First-principles data

With r²SCAN+rVV10, we obtain for Nb2ZnSe6 (space group C2/m, No. 12) a heat of formation of -0.74 eV/atom.

With MACE-MPA-0 (machine-learned potential), we obtain for Mo3Nb2 (space group R-3m, No. 166) a heat of formation of -0.11 eV/atom.

With r²SCAN+rVV10, we obtain for CrK2Se2 (space group Ibam, No. 72) (remark: not the ground state; doubtful: it includes the strain energy of another functional's geometry) a heat of formation of -1.05 eV/atom.

Calculations on Be2SrNa2F8 (space group R-3m, No. 166) with HSE06 hybrid DFT yield a heat of formation of -3.42 eV/atom.

With rev-vdW-DF2, we obtain for AgNCO (space group Pm, No. 6) a heat of formation of 0.38 eV/atom.

With MACE-MPA-0 (machine-learned potential), we obtain for Rh2MnTi (space group P4/mmm, No. 123) (remark: not the ground state) a heat of formation of -0.59 eV/atom.

With BEEF-vdW, we obtain for TiHfSe4 (space group C2, No. 5) (remark: doubtful: it includes the strain energy of another functional's geometry) a heat of formation of -1.19 eV/atom.

With r2SCAN meta-GGA, we obtain for VSTe (space group I212121, No. 24) a heat of formation of -0.47 eV/atom.